[DFT-HSE06] In2AlPSb2 (I-4m2), (100) surface, 8.8 Å film: electron affinity = 3.73 eV
[DFT-r2SCAN] Ni2In3 (P-3m1), Y substituting for In (6-fold site), 1 in 18: lattice constant a = 4.421 Å, lattice constant c = 5.280 Å, mean distance from the doped site to its 6 nearest neighbours = 2.723 Å, change in volume per atom = 1.580 %
[DFT-HSE06] Y2Sc4Ge3O2 (I4/mmm), neutral O vacancy, 33-atom cell: density of states within about 0.4 eV of the Fermi level = 0.465 states/eV per atom
[PBEsol+SOC] VAlO4 (P2/c, #13), substitutional Mg impurity at the Al site, 1 in every 4 substituted: net spin moment of the cell = 1 μB, largest spin moment on one atom = 0.364 μB, largest orbital moment on one atom, in size = 0.002 μB
[DFT-HSE06] (100) Pd3Rh surface (I4/mmm, #139), film thickness 3.9 Å (remark: doubtful): work function = 4.78 eV
[SevenNet-l3i5 (machine-learned potential)] NiCoMo2Ti4 (I4/mmm, #139): volume = 14.5 Å³ per atom
[SOGGA] La4Pd4ZnSn3 (Pm): density of states within about 0.4 eV of the Fermi level = 0.632 states/eV per atom
[DFT-HSE06] Mg3Hf2TiN6 (C2/m), (100) surface, 6.6 Å film: electron affinity = 2.49 eV
[DFT-PBEsol] AlInAsSb (P3m1, #156), neutral Al monovacancy, 36-atom supercell, referenced to the pure elements (remark: doubtful): formation energy = 2.44 eV
[AM05] Ga4CuAu3Sr2 (C222, #21), neutral Au monovacancy (4-fold site), supercell size: 30 atoms: density of states within about 0.4 eV of the Fermi level = 0.448 states/eV per atom
[DFT-HSE06] Ti3Co2Ge4 (C2/m, #12) (remark: doubtful: it includes the strain energy of another functional's geometry): formation energy = -0.35 eV per atom
[DFT-PBEsol] ordered HgS0.25Se0.75 (Pmn21, #31), substitutional Te impurity at the Se site (site 2 of 2), 1 in every 12 substituted: substitution energy = 0.20 eV
[r²SCAN0] AgAuAl2O4 (P-6m2), neutral Ag-on-Al antisite, 32-atom cell: theoretical widest gap near the Fermi level = 1.406 eV, theoretical gap between filled and empty levels = 0.000 eV, net spin moment of the cell = 0.000 μB, largest spin moment on one atom = 0.000 μB
[r²SCAN+rVV10] ordered Ge0.5Si0.5O2 (I41md, #109), neutral antisite Si on the Ge sublattice, 48-atom supercell, referenced to the pure elements: formation energy = -3.14 eV
[EAM (force field)] Au3PdW (Cm, #8): transverse speed of sound in a polycrystal = 1.358 km/s, elastic Debye temperature = 178.5 K
[DFT-HSE06] In7AlSb8 (Amm2), neutral Al interstitial, 32-atom cell: theoretical widest gap near the Fermi level = 0.378 eV, theoretical gap between filled and empty levels = 0.000 eV
[TM] (111) L12-ordered Cu3Ag surface, film thickness 8.6 Å: theoretical band gap = 0.00 eV
[DFT-r2SCAN] GaIn5P5Sb (Pmm2, #25), neutral In monovacancy (site 5 of 5), supercell size: 24 atoms (remark: doubtful: the moment doesn't fit the electron count, so bands are partly filled on this k-mesh): net spin moment of the cell = 1.221 μB, largest spin moment on one atom = 0.377 μB
[MS0] In4HfMg3 (C2/m, #12), substitutional Pb impurity at the Mg site (next to 4 Hf and 8 In), 1 in every 12 substituted: density of states within about 0.4 eV of the Fermi level = 0.455 states/eV per atom
[AK13] AuCrF6 (R-3, #148), neutral F self-interstitial, supercell size: 32 atoms (remark: doubtful: the moment doesn't fit the electron count, so bands are partly filled on this k-mesh): net spin moment of the cell = 7.237 μB, largest spin moment on one atom = 2.724 μB
[DFT-HSE06] Na2KAsO4 (I-42m, #121): theoretical band gap = 5.50 eV
[DFT-r2SCAN] (110) ordered ScAs0.5Sb0.5 surface (P4/mmm, #123), film thickness 16.9 Å: work function = 4.44 eV
[LAK] Zn3In2Se6 (R3), Sb substituting for Se (site 1 of 4), 1 in 18 (remark: doubtful: it includes the strain energy of another functional's geometry): substitution energy = 2.47 eV
[DFT-HSE06] HgK2Te2 (Ibam, #72), substitutional Sb impurity at the Te site, 1 in every 12 substituted: theoretical widest gap near the Fermi level = 0.901 eV, theoretical gap between filled and empty levels = 0.901 eV, net spin moment of the cell = 1 μB, largest spin moment on one atom = 0.414 μB
[DFT-PBEsol] Au5Cu, (010) film, about 8 Å thick ({11-20} on the underlying hexagonal axes), with Pd for the outermost Au: mean distance to the nearest neighbour = 2.611 Å, height between the outermost atoms = 6.974 Å, distance from a replaced site to the nearest atom of the rest of the film = 2.512 Å
[DFT-PBEsol] Ca2RhIn3 (P63/mmc): density of states within about 0.4 eV of the Fermi level = 0.511 states/eV per atom, shear modulus (Hill average) = 37.26 GPa, Young's modulus (Hill average) = 94.27 GPa, elastic constant C11 = 103.6 GPa, elastic constant C12 = 43.01 GPa, elastic constant C13 = 44.28 GPa
[DFT-r2SCAN] (001) Ca2SrTe3 surface (Immm, #71), film thickness 6.8 Å: surface energy = 0.77 J/m²
[DFT-r2SCAN] Rh2DySi2 (I4/mmm, #139): net magnetic moment = 0.96 μB per atom
[vdW-DF-C09] (10-10) InAu3Mg4 surface (R-3m, #166), film thickness 6.8 Å (remark: doubtful: the cells may differ in a second way, such as a distortion that only some of them made, so their differences needn't come from the stated change): density of states within about 0.2 eV of the Fermi level = 0.355 states/eV per atom
[DFT (LDA)] MgRhSi2 (Cmcm), (010) surface, 8.9 Å film: work function = 3.82 eV
[DFT-r2SCAN] ZnAgAu2 (P4/mmm, #123), neutral N interstitial, supercell size: 32 atoms: density of states within about 0.4 eV of the Fermi level = 0.230 states/eV per atom
[DFT-r2SCAN] Ta2WAl (P4/mmm), neutral Ta-on-Al antisite, 32-atom cell: mean outward shift of the defect site's first shell of neighbours = 0.004 Å, largest shift of a host atom = 0.122 Å